Simulation summary

| Crystal | Case | Method | Remark | Equilibrium charge state over the entire bandgap of amorphous InGa3Zn2O8 [e] |
|---|---|---|---|---|
| O vacancy with added H near the amorphous HfO2/amorphous InGa3Zn2O8 interface | 0.2 Å into the amorphous HfO2 from interface 1 | HISS | one site in one model; shallow levels aren't counted; the passivant doesn't stay bonded at the defect; its depth differs with its charge | 3 |